DFT results

Nb2MoRu4Ag (P4/mmm), Cu substituting for Ag, 1 in 4 | PBEsol | energy of substitution: -0.7 eV
Mg₂Cu₃P (P6₃/mmc, No. 194), Ag-on-Mg substitution, 1/12 substitution | PBEsol | density of states within about 0.4 eV of the Fermi energy: 0.222 states/eV per atom
ScCoBN (P4/nmm), (100) surface, 9.9 Å film | HSE06 | E_vac − E_F: 3.8 eV
Ba₂MgAu (R3m, No. 160), Zn-on-Mg substitution, 1/7 substitution | GAM | density of states within about 0.4 eV of the Fermi energy: 1.012 states/eV per atom
CdMnBr₄ (R-3m, No. 166), Ga-on-Mn substitution, 1/4 substitution | r²SCAN+rVV10 (remark: doubtful: the moment doesn't fit the electron count, so bands are partly filled on this k-mesh) | net spin magnetic moment per cell: 14.23 μ_B | largest local spin magnetic moment μ_spin: 4.504 μ_B
BaNiGe (Pnma, No. 62) | LDA (remark: doubtful: it includes the strain energy of another functional's geometry) | E_form: -0.5 eV per atom
Hf₂TaSnS₈ (P3m1, No. 156), neutral vacant S site (site 7 of 8), supercell of 48 atoms | optB88-vdW | density of states within about 0.4 eV of the Fermi energy: 0.300 states/eV per atom
Ta₃V₂Mo₃(010) (Immm, No. 71), 11.2 Å slab | r²SCAN | E_vac − E_F: 4.7 eV
CaYAgCu (F-43m), Zn substituting for Ag, 1 in 8 | SG4 | density of states within about 0.4 eV of the Fermi energy: 0.695 states/eV per atom
AcScTeO₆(11-20) (P312, No. 149), 8.0 Å slab | r²SCAN+rVV10 | E_vac − E_VBM: 6.8 eV
Pd₁₅CuIn₄ (P4/mmm, No. 123), neutral vacant In site (site 2 of 2), supercell of 40 atoms | r²SCAN | density of states within about 0.4 eV of the Fermi energy: 0.833 states/eV per atom
HfTi₂SiO₈ (Cmm2, No. 35) | rMS-RPBEl | calculated VBM–CBM gap: 2.1 eV
Na₂LaYSe₄ (P2/m, No. 10), Br-on-Se substitution (next to 1 La, 3 Na and 2 Y), 1/16 substitution | r²SCAN+D3(BJ) (remark: doubtful) | net spin magnetic moment per cell: 0.352 μ_B | largest local spin magnetic moment μ_spin: 0.034 μ_B
HfSn₇B₄N₄ (Cm, No. 8) | r²SCAN (remark: doubtful: it includes the strain energy of another functional's geometry) | E_form: 0.2 eV per atom
GeAs₂ (germanium diarsenide), neutral Ge antisite on the As site (site 4 of 4) in a sheet, supercell of 48 atoms | r²SCAN | E_vac − E_VBM: 5.2 eV
MnSn(10-11) (P6/mmm, No. 191), 4.2 Å slab | optB86b-vdW | E_vac − E_F: 4.2 eV
tetradymite-type Sb₂SeTe₂, Hf-on-Sb substitution, 1/14 substitution | HSE06+D3(BJ) | calculated HOMO-LUMO gap: 0.000 eV
Sc₂O₂ClBr (Pmm2, No. 25) | r²SCAN+D3(BJ) (remark: doubtful) | m_e*: 1.71 m₀
RbKI2O6 (Pm), neutral H interstitial, 30-atom cell, from the pure elements | SCAN+rVV10 (remark: doubtful: it includes the strain energy of another functional's geometry) | defect formation enthalpy ΔH_f: 2.3 eV
ordered In₀.₈Ga₀.₂P(100) (I-4, No. 82), 13.7 Å slab | HSE03 | calculated E_g^dir: 1.570 eV; vs expt.: bulk In0.8Ga0.2P (alloy, F-43m): band gap 1.54 eV (single crystal, 300 K, direct, absorption)
CoSe (cobalt(II) selenide) (R-3m, No. 166), two-dimensional structure, layer count 1 | r²SCAN+rVV10 | E_vac − E_F: 4.5 eV
CaRu₂Ga₃(110) (Cmcm, No. 63), 6.0 Å slab | LDA (remark: doubtful: it includes the strain energy of another functional's geometry) | surface formation energy: 1.7 J/m²
MgZrPtAg (F-43m), (110) surface, 7.0 Å film | SevenNet-0 (machine-learned potential) | surface formation energy: 1.0 J/m²
Hf3S3Se2Te, neutral S-on-Se antisite in a sheet, 36-atom cell | HSE06 (remark: doubtful) | E_vac − E_VBM: 6.1 eV
SnGe₂Se₂Te(110) (Cmc2₁, No. 36), 17.1 Å slab | r²SCAN | E_vac − E_VBM: 4.6 eV
SrPt₄Ga₂ (P4₂/mnm, No. 136) | MACE-MPA-0 (machine-learned potential) | C44: 48.67 GPa | Poisson's ratio from the Hill-averaged bulk and shear moduli: 0.347 | speed of sound (longitudinal, polycrystalline): 3.783 km/s | aggregate shear-wave velocity V_S: 1.833 km/s | Debye temperature derived from elastic moduli: 233.4 K
CuAsO₄(100) (I4₁md, No. 109), 9.5 Å slab | r²SCAN | mean nearest-neighbour distance: 1.811 Å | separation of the film's two opposite outermost atomic planes: 8.833 Å | minimum interatomic distance: 1.734 Å
KAlC2O6 (R-3), neutral O interstitial, 40-atom cell, from the pure elements | r²SCAN | defect formation enthalpy ΔH_f: 2.3 eV
Cd₂HgTe₃ (Cmc2₁, No. 36) | Stillinger-Weber (force field) | volume: 34 A^3/atom
In₅GaAs₂Sb₄(100) (C2, No. 5), 6.7 Å slab | r²SCAN | E_vac − E_VBM: 4.9 eV
Nb₆Mn₅Ru(001) (Immm, No. 71), 6.5 Å slab | MS-B86bl | density of states within about 0.2 eV of the Fermi energy: 0.864 states/eV per atom | DOS spin polarization near E_F: -39.45 % | largest local spin magnetic moment μ_spin: 2.586 μ_B
TaNO (C2/m), Pb substituting for Ta (next to 4 N and 2 O), 1 in 16 | PBEsol | net spin magnetic moment per cell: 0.998 μ_B | largest local spin magnetic moment μ_spin: 0.210 μ_B